First-principles data

monoclinic Zr₅Pd₅Cu₂Au₈(101) in No. 13; r²SCAN; surface energy 1.6 J/m2
cubic Ti₃SbN(110) in No. 221; r²SCAN; surface energy 1.5 J/m2